Crystal	Space group	Case	Method	Result
Mg2BrI3	Pm	sheet, 2 layers	rVV10	cleavage energy 0.26 J/m²
tetragonal Pd<sub>2</sub>AgTe<sub>4</sub>	I4<sub>1</sub>/amd, No. 141	-	HSE06	density of states N(E) averaged over approximately E<sub>F</sub> ± 0.4 eV 0.452 states/eV per atom
triclinic SnGeSe<sub>2</sub>Te<sub>2</sub>	P1, No. 1	-	PET-MAD-S 1.6 (machine-learned potential)	volume 33.3 A^3/atom
rhombohedral La<sub>4</sub>Ni<sub>3</sub>Pb<sub>4</sub>	R3, No. 146	Sr<sub>La</sub> (7-fold site), on 1 of 12 sublattice sites	r2SCAN+SOC	density of states N(E) averaged over approximately E<sub>F</sub> ± 0.4 eV 0.662 states/eV per atom
tetragonal Ta<sub>2</sub>Mn	I4/mmm, No. 139	-	HSE03	density of states N(E) averaged over approximately E<sub>F</sub> ± 0.2 eV 0.294 states/eV per atom; average Fermi velocity 7.434 10⁵ m/s
monoclinic Zn<sub>3</sub>Ta<sub>2</sub>O<sub>8</sub>	C2/c, No. 15	Pd<sub>Ta</sub>, on 1 of 4 sublattice sites	r2SCAN	substitution energy 10.84 eV
tetragonal SrRhGeSi<sub>2</sub>	I4mm, No. 107	V<sub>Sr</sub>[0], 25-atom host supercell, chemical potentials taken from the elemental phases	PET-MAD-S 1.6 (machine-learned potential)	defect formation enthalpy ΔH<sub>f</sub> 3.61 eV
Ga7Te10	R32	Mn substituting for Ga (site 1 of 3), 1 in 14	r2SCAN	total spin magnetic moment of the cell 4 μB; maximum atom-resolved spin moment 4.343 μB
cubic NiAgAl<sub>2</sub>	Fm-3m, No. 225	-	HSE03	computed band gap 0.00 eV
tetragonal SrTe<sub>2</sub>	I4/mcm, No. 140	(100) surface plane, 10.4 Å thin film	HSE06	computed E<sub>g</sub>^dir 1.950 eV
Ag3SF2	Immm	(010) surface, 9.8 Å film	PBEsol	surface formation energy 0.41 J/m²
tetragonal Y<sub>2</sub>Ir<sub>4</sub>CuP<sub>3</sub>	P-4m2, No. 115	V<sub>Y</sub>[0], 40 atoms/cell	HISS	density of states N(E) averaged over approximately E<sub>F</sub> ± 0.4 eV 0.210 states/eV per atom
orthorhombic NbPtGe	Pnma, No. 62	(010) surface plane, 9.8 Å thin film	HSE06	work function 4.53 eV
trigonal Zr<sub>2</sub>Ta<sub>2</sub>AlC<sub>3</sub>	P3m1, No. 156	-	HSE06	density of states N(E) averaged over approximately E<sub>F</sub> ± 0.4 eV 0.268 states/eV per atom
tetragonal BeZnGe<sub>2</sub>As<sub>4</sub>	I-4, No. 82	-	HSE06	volume 21.2 A^3/atom
monoclinic AlGa<sub>3</sub>Ge<sub>2</sub>O<sub>10</sub>	Cm, No. 8	-	HSE06	computed band gap 4.88 eV